First-principles data

DFT (r2SCAN) run on SrCa(O2)2 (R-3) finished: computed Eg = 3.70 eV
hybrid DFT (HSE06) run on Ca2YAgAsBr5 (R-3m) finished: computed Eg = 2.31 eV
HSE06 with spin-orbit coupling run on B14As3P11 (P3m1) finished: computed Eg = 1.26 eV
r2SCAN+rVV10 run on tetragonal GaCuCl4 (P-42c) finished: computed Eg = 2.31 eV
DD-RSH-CAM with spin-orbit coupling run on MgCd2O3 (Cmc21) finished: computed Eg = 3.45 eV
hybrid DFT (HSE06) run on tetragonal BeAgLiGeS4 (I-4) finished: computed Eg = 3.31 eV
hybrid DFT (HSE06) run on trigonal Ga2ScLuSrOS6 (P312) finished: computed Eg = 2.73 eV
r2SCANh run on triclinic CdMg23N16 (P1) finished: computed Eg = 2.59 eV